At the r²SCAN level, the magnesium scandium indium sulfide MgScInS4 (Imma, No. 74) shows a stiffness coefficient c44 of 41.0 GPa, a stiffness coefficient c55 of 41.9 GPa and a stiffness coefficient c66 of 18.6 GPa. According to r²SCAN, Y6Ni2Pt intermetallic (Immm, No. 71) has an average Bader volume per Y atom of 20.6 Å³, an average Bader volume per Ni atom of 25.8 Å³ and an average Bader volume per Pt atom of 40.6 Å³. According to r²SCAN, the nickel iridium germanide NiIrGe2 (Pmn21, No. 31) has a calculated band gap with SOC of 0.00 eV. At the r²SCAN level, the calcium aluminum silicide Ca3AlSi3 (C2/m, No. 12) shows an average interband ε₂ between 800 and 2500 nm of 21.